bare Si$_{0.5}$Ge$_{0.5}$(100)-p(2×2) with asymmetric dimers, one impact of a neutral 35 eV Ar atom, incident along the normal, aimed at a point 0.1 Å from the highest atom, which is Ge, on a line that passes 0.09 Å from Ge at the top and 1.84 Å from Ge 1.7 Å below the top, slab at 0 K, at the moment of the greatest force on the projectile; r2SCAN molecular dynamics (remark: the slab is thin for this impact; one trajectory, not a mean); projectile depth below the topmost host atom (negative if above) -1.23 Å
sapphire (Al$_{2}$O$_{3}$), germanium–vacancy defect pair (Ge$_\text{Al}$–V$_\text{O}$), spin state with total moment 0 μB for defect charge +3 and 1 μB for defect charge +2, metastable form of the defect at charge +2; DD-r2SCAN (remark: one charge is never the lowest (negative U); the pair isn't bound at some charges; such barriers missed their lab check, and real ones can be far lower); classical hole capture barrier at charge +2 from the configuration coordinate diagram 0.75 eV; Marcus barrier for hole capture in charge state +2 0.70 eV
CZr in Fm$\bar{3}$m, #225, tin on the zirconium site (Sn$_\text{Zr}$); optB86b-vdW on r2SCAN geometries (remark: not checked against measurements); Sn impurity formation energy, referenced to bulk Sn and bulk Zr 5.88 eV
reaction BH$_{2}$(NiPr$_{2}$)(g) → BH(NiPr$_{2}$)(g) + H(g); B2GP-PLYP-D3(BJ)//ωB97X-D3(BJ) (remark: not checked against measurements); BDE at 0 K 4.43 eV